{"formula": "CH3CH2O adsorbed on the (111) face of iridium already covered with 1.9 cyclopentadienyl ligands per square nanometer", "case": "slab cell with a surface area of 1.61 nm²", "xc": "rev-vdW-DF2", "remark": "this method missed its lab check on clean surfaces; the layer has a lower arrangement that the search missed", "formation energy (against CH4(g), H2O(g) and H2(g)) [eV]": 1.54}
{"formula": "atomic O adsorbed on Rh(211) precovered with 9.4 CO per nm²", "case": "1.07 nm² cell", "xc": "optB88-vdW//rev-vdW-DF2", "remark": "the same calculation in rev-vdW-DF2 missed its lab check on clean surfaces", "formation energy (against H2O(g) and H2(g)) [eV]": 0.99, "change in adsorption energy from the clean surface (positive if weaker) [eV]": 0.96}
{"formula": "an O vacancy near the interface of amorphous La2O3 on amorphous HfO2", "case": "5.4 Å into the amorphous HfO2 from interface 1, at a site bonded to 3 Hf, Fermi level at the VBM of amorphous La2O3, against O2 molecules", "xc": "r2SCAN meta-GGA", "remark": "one site in one model; the carrier is trapped on other atoms nearby; not checked against measurements", "formation energy (charge -1) [eV]": 9.96}
{"formula": "Al(CH3CH(CH2)CH3)Cl(ads) on NiAl(100) (Al-terminated)", "xc": "optB88-vdW//rev-vdW-DF2", "remark": "the same calculation in rev-vdW-DF2 missed its lab check", "formation energy (against Al(s), CH4(g), HCl(g) and H2(g)) [eV]": -0.51}
{"formula": "atomic C adsorbed on Al-terminated γ-TiAl(110) precovered with 13.9 N per nm²", "case": "slab cell with a surface area of 1.37 nm²", "xc": "rev-vdW-DF2", "remark": "this method missed its lab check on clean surfaces; the surface itself rearranges; the layer rearranges into a higher form than its reference, and a lower one may exist; the layer has a lower arrangement that the search missed; may include a further rebuilding of the surface", "formation energy (against CH4(g) and H2(g)) [eV]": 0.79, "change in adsorption energy from the clean surface (positive if weaker) [eV]": -0.45}
{"formula": "V_Ge center in the near-interface region of SiO2-on-Si0.75Ge0.25(110) with Si0.75Ge0.25 strained in plane to Si", "case": "interface 1, 2.9 Å into the Si0.75Ge0.25, site coordinated by 1 Ge and 3 Si, Fermi level at the valence-band maximum of Si0.75Ge0.25, relative to Ge", "xc": "HISS", "remark": "one site in one model; not converged with the cell's size; not checked against measurements", "formation energy (charge 0) [eV]": 4.08}
{"formula": "atomic nitrogen adsorbed on ruthenium (0001) with PF3 preadsorbed at 2.9 per nm²", "case": "slab cell with a surface area of 1.02 nm²", "xc": "optB88-vdW//rev-vdW-DF2", "remark": "the same calculation in rev-vdW-DF2 missed its lab check on clean surfaces", "formation energy (against NH3(g) and H2(g)) [eV]": -0.31, "change in adsorption energy from the clean surface (positive if weaker) [eV]": 0.06}
{"formula": "SiH3SiHSiH3 adsorbed on Si-terminated CoSi2(111) precovered with 9.0 Cl per nm²", "case": "1.12 nm² cell", "xc": "r2SCAN+rVV10//rev-vdW-DF2", "remark": "the same calculation in rev-vdW-DF2 missed its lab check on clean surfaces; the layer rearranges into a higher form than its reference, and a lower one may exist; may include a further rebuilding of the surface", "formation energy (against SiH4(g) and H2(g)) [eV]": 0.81}